Computed values

1. HoMg<sub>2</sub>Cu<sub>9</sub> intermetallic (P6<sub>3</sub>/mmc): r2SCAN interband ε<sub>2</sub> at 3 eV 8.1, interband ε<sub>2</sub> at 5 eV 5.7
2. strontium palladium bismuth phosphide SrPd<sub>7</sub>Bi<sub>2</sub>P<sub>2</sub> (C2/m): r2SCAN average Bader charge of Sr 1.46 e, average Bader charge of Pd -0.28 e, average Bader charge of Bi 0.49 e, average Bader charge of P -0.23 e